At the PBEsol ΔSCF on r²SCAN geometries level, N on B's site in h-BN (P63/mmc) (at the measured lattice, charge 0, atom: B with 3 N at 1.44 to 1.45 Å, 2.5 Å from the defect) (remark: such values missed their lab check, which had only other elements) shows a core-level B 1s binding-energy shift (relative to the perfect crystal) of 0.11 eV.